Simulation summary

1. Ni2AsI in P-6m2, (11-20) surface, 5.6 Å film: PBE near-Fermi-level density of states (DOS, window half-width ≈ 0.2 eV) 0.689 states/eV per atom
2. Sb4SeTe5 in No. 12, 2D form, 1-layer-thick film: LAK electron affinity (EA) 4.0 eV
3. hexagonal close-packed Al, (10-10) facet, 9.8 Å thick layer: PBEsol surface energy 1.0 J/m2; vs measured: Al (Fm-3m): mean surface energy = 1.08 J/m² (solid at melting point)
4. HfNb2Mo3N6 in P-62m: PBEsol crystal density 9.785 g cm⁻³, mean distance to the closest neighbouring atom 2.183 angstrom, a 5.037 angstrom, c-axis lattice parameter 5.687 angstrom, mean bond length at the Nb site for 6-fold coordination 2.230 angstrom, mean bond length at the Hf site for 6-fold coordination 2.237 angstrom
5. Bi3SbTe6 in No. 8, 2D form, 2-layer slab: PBEsol+D3(BJ) (remark: doubtful) ionisation energy 5.0 eV
6. GeN4Sn2 in No. 11: PBEsol shear sound speed (polycrystalline) 2.691 km s⁻¹, Debye temperature from elastic constants 364.6 K
7. C5GeSi4Sn2 in No. 6, neutral Si vacancy (site 2 of 4), 24-atom supercell, referenced to the pure elements: PET-OMat-S (machine-learned potential) defect formation enthalpy ΔHf 2.5 eV
8. BaSrIn2O5 in Cc, Pb substituting for Ba, 1 in 4: PBE (remark: doubtful) energy of substitution 3.8 eV
9. Li2NbO6Ta in No. 146, neutral O vacancy (site 2 of 2), 40-atom supercell, referenced to the pure elements: MACE-MPA-0 (machine-learned potential) defect formation enthalpy ΔHf 5.1 eV
10. GeNiTi in No. 62, (001) facet, 7.1 Å thick layer: PBEsol mean distance to the closest neighbouring atom 2.426 angstrom, extent of the slab's atomic coordinates along the surface normal 5.704 angstrom, min. internuclear distance 2.316 angstrom
11. SSeW, neutral S antisite on the Se site in a sheet, 36-site supercell: HSEsol (remark: doubtful) electron affinity (EA) 3.8 eV
12. CoFeMnNi in No. 99, (110) facet, 4.1 Å thick layer: PBE work function φ 4.6 eV
13. Si4TaTi in No. 22, (110) facet, 8.3 Å thick layer: PBE mean distance to the closest neighbouring atom 2.520 angstrom, extent of the slab's atomic coordinates along the surface normal 7.315 angstrom, min. internuclear distance 2.474 angstrom
14. P2Pd3S8 in No. 164, 2D form, 3-layer slab: PBE+D3(BJ) electron affinity (EA) 4.7 eV
15. 3R-S2W in No. 160, 2D form, 2-layer slab: LDA (remark: doubtful) electron affinity (EA) 3.9 eV
16. Cd2HgS2Se in P3m1, neutral Cd vacancy (next to 1 S and 3 Se), 24-atom cell, from the pure elements: PBEsol (remark: doubtful: it includes the strain energy of another functional's geometry) defect formation enthalpy ΔHf 3.5 eV